First-principles data

rock-salt CdS (Fm-3m); the RPA on two polymorphs (on r2SCAN's orbitals); E_RPA − E_RPA(other polymorph): 68 meV/atom
PbO2 (Pnma); the RPA on two polymorphs (on r2SCAN's orbitals); E_RPA − E_RPA(other polymorph): 55 meV/atom
B20 NiSi (P213); the RPA on two polymorphs (on r2SCAN's orbitals); E_RPA − E_RPA(other polymorph): 122 meV/atom